formula & symmetry & method & formation energy [eV per atom] \\
\hline
Li$_{3}$CmSe$_{3}$ & R-3 & r²SCAN & -1.7 \\
AgPdCa$_{4}$ & P4/mcc & r²SCAN & -0.4 \\